| Formula | System | Theory | Remark | d_min(H···F) for O-H···F hydrogen bonds donated by the surface [Å] | Largest change in d(Cl–F) from the free to the adsorbed molecule [Å] |
|---|---|---|---|---|---|
| ClF₃ adsorbed on the α-cristobalite SiO₂ (101) surface with 2.4 OSiMe3 nm⁻² and 2.4 OH nm⁻² | intact molecule, surface coverage 0.61 nm^-2 | r²SCAN+rVV10 | distant slab atoms move, so it may depend on the cell's size; one of several forms of this termination; at best metastable, as a reacted form is lower in r2SCAN+rVV10 | 1.77 | 0.068 |